Calculated properties

1. amorphous phase of InGaZnO4 (270 K/ps quench), Zn atom (bonded to 5 O; 2.65 Å from the defect) at interstitial H (charge +1; as a hydroxyl; nearest metals Ga at 2.6 Å, Zn at 2.7 Å, In at 2.7 Å, In at 3.0 Å and In at 3.0 Å): r2SCAN (remark: not checked against measurements; a learned potential made the glass; includes a lasting rearrangement of the glass; without the cell's charged background, about 0.2 eV higher per unit of positive charge; with the core hole its sign may differ) initial-state Zn 1s core-level shift (CLS) from the mean Zn binding energy in the defect-free film 0.53 eV, change in the atom's initial-state Zn 1s binding energy on introducing the defect 0.12 eV